First-principles data

Calculations on GaFe8 (I4/mmm, No. 139) with Meep, on r2SCAN yield an image contrast of the mask's dense lines of 96.3 % and a best focus (BF) difference between two pitches on the photomask of 8.3 nm.
Calculations on SrAu8Bi3 (R3m) with Meep, on r2SCAN+rVV10 yield an image contrast of the mask's dense lines of 93.6 % and a best focus (BF) difference between two pitches on the photomask of 10.9 nm.
With Meep, on r2SCAN, we obtain for Ir3Mg (Imm2, No. 44) an image contrast of the mask's dense lines of 95.4 % and a best focus (BF) difference between two pitches on the photomask of 9.2 nm.
Calculations on IrRu3 (P6_3/mmc, No. 194) with Meep, on r2SCAN yield an image contrast of the mask's dense lines of 91.4 % and a best focus (BF) difference between two pitches on the photomask of 15.7 nm.